First-principles data

When BeZn3S4 (R3m, rhombohedral) (+0.8% uniaxial strain along [1-100]) is calculated with DFT (PBEsol), the static dielectric constant κ is 8.7.

We ran DFT (r2SCAN) on Ca2CdWO6 (R3) and found that its static dielectric constant κ is 17.5.

When Na3TaS2Se2 (Fmm2) is calculated with DFT (PBEsol), the static dielectric constant κ is 11.8.

When Rb5AgO2Te (P4/mmm) is calculated with DFT (r2SCAN), the static dielectric constant κ is 7.2.

We ran DFT (r2SCAN) on Rb3K3OTe2 (Fmm2, orthorhombic) and found that its static dielectric constant κ is 9.4.

When Ca2CN2Cl2 (C2/m, monoclinic) is calculated with DFT (PBEsol), the static dielectric constant κ is 8.1.

When Ba2InO3Br (P4/nmm, tetragonal) (-1% biaxial strain in the (001) plane) is calculated with r²SCAN+D3(BJ), the static dielectric constant κ is 16.9.

We ran DFT (r2SCAN) on CsCuC2 (P42/mmc) and found that its static dielectric constant κ is 6.8.

We ran DFT (PBEsol) on LaLuCu2O2Se2 (P4mm, tetragonal) (remark: doubtful) and found that its static dielectric constant κ is 21.2.

When CsAlTe2 (C2/c) is calculated with r²SCAN+D3(BJ), the static dielectric constant κ is 7.6.

We ran DFT (r2SCAN) on Ba5AsP7 (Cm, monoclinic) (remark: doubtful) and found that its static dielectric constant κ is 24.9.

We ran DFT (PBEsol) on SrCoO6Br (P312, trigonal) (remark: doubtful) and found that its static dielectric constant κ is 13.2.

We ran DFT (PBEsol) on BaMg2AsBi (P3m1, trigonal) (remark: doubtful) and found that its static dielectric constant κ is 18.7.

We ran DFT (PBEsol) on MgCd3S3Se (P3m1) (+2.4% biaxial strain in the (0001) plane, other dimensions held) (remark: doubtful) and found that its static dielectric constant κ is 9.8.

We ran DFT (r2SCAN) on NaTlSeTe (I212121, orthorhombic) (remark: doubtful) and found that its static dielectric constant κ is 12.2.

When K2AlH5 (P4/mmm, tetragonal) is calculated with DFT (PBEsol), the static dielectric constant κ is 6.8.

We ran DFT (r2SCAN) on TlSrBr3 (R3c, rhombohedral) and found that its static dielectric constant κ is 9.0.

We ran DFT (PBEsol) on YSc3S8 (P1) and found that its static dielectric constant κ is 14.3.

When ZnAl6SnN8 (P-42m, tetragonal) is calculated with DFT (PBEsol), the static dielectric constant κ is 9.8.

When chalcopyrite ZnSiAs2 (I-42d, tetragonal) (at 0.5 GPa) is calculated with DFT (r2SCAN), the static dielectric constant κ is 12.5.

When KHS (P21/m, monoclinic) is calculated with r²SCAN+D3(BJ), the static dielectric constant κ is 5.5.

We ran DFT (r2SCAN) on Cs2PtI2Br2 (Pmm2) and found that its static dielectric constant κ is 5.0.

We ran DFT (PBEsol) on CsVOBrCl3 (P1) (+1% biaxial strain in the (100) plane) (remark: doubtful) and found that its static dielectric constant κ is 7.4.

We ran DFT (r2SCAN) on Cs2OsO2F4 (C2/m, monoclinic) and found that its static dielectric constant κ is 7.4.